Simulation summary

According to HSE06 on r2SCAN geometries, an O atom (of a hydroxyl; neighbours Zn at 1.99 Å (which has 5 O), Zn at 2.00 Å (4 O), In at 2.24 Å (7 O); H at 0.984 Å; 0.98 Å from the defect) at interstitial H (charge -1; as a hydroxyl; nearest metals Ga at 2.4 Å, Zn at 2.5 Å, Zn at 2.6 Å, In at 2.7 Å and In at 2.8 Å) in non-crystalline InGaZnO₄ formed by cooling at 3 kelvin per picosecond (remark: such values missed their lab check; a learned potential made the glass; metals trap two of the electrons, and in HSE06 such forms are almost never as stable as charge +1; includes a lasting rearrangement of the glass) has a quadrupole coupling C_Q of ¹⁷O of -5.14 MHz and a field-gradient asymmetry η of 0.43.